With r²SCAN, we obtain for Ni2Al3 (P-3m1, no. 164) (D513, (0001) plane sheared toward [-12-10], other stresses relaxed) (remark: the indices depend on the axes' setting, which may be turned 180° about c from the usual one) a true shear stress at a shear strain of 19.2% of 15.6 GPa, a true shear stress at a shear strain of 20.1% of 15.5 GPa and a true shear stress at a shear strain of 21% of 14.5 GPa.
With r2SCAN + transition-state theory with r2SCAN vibrations, we obtain for V_WV_Si in tungsten disilicide (I4/mmm, no. 139) (remark: this method missed its lab check on diffusion in compounds; a lower path may exist; uses lower magnetic states in which it wasn't relaxed; an unusually large prefactor, for which the harmonic approximation is untested) a log₁₀ of the defect's own diffusivity parallel to c (cm²/s, not multiplied by defect concentration) at 300 °C of -49.4.
With r²SCAN, we obtain for a complex of a substitutional P impurity at the Si site and interstitial O (P_Si–O_i) in quartz (silica) (P3221, no. 154) (N↑ − N↓ equivalent to 0 μB at q = +1 and 1 μB at q = 0, higher-lying local minimum at q = 0) (remark: one vibration describes it poorly; from an extrapolated curve; such barriers missed their lab check, and real ones can be far lower) a classical electron trapping barrier from configuration-coordinate potential energy curves, defect charge +1 before capture of 0.00 eV, a Marcus activation energy for electron capture by the defect in charge state +1 of 0.09 eV and a ΔEb for h⁺ capture (Marcus), initial charge state 0 of 0.26 eV.
Calculations on the gas-phase protolysis WCl5F + HF → WCl4F2 + HCl with transition-state theory with Eckart tunneling on PW6B95-D3(BJ)//ωB97X-D3(BJ) (remark: the same calculation in ωB97M-V missed its lab check on rates) yield a log10 rate constant (cm3 molecule-1 s-1, 100 °C, high-P limit) of -24.4, a log10 rate constant (cm3 molecule-1 s-1, 200 °C, high-P limit) of -22.1, a log10 rate constant (cm3 molecule-1 s-1, 300 °C, high-P limit) of -20.5 and a log10 rate constant (cm3 molecule-1 s-1, 400 °C, high-P limit) of -19.4.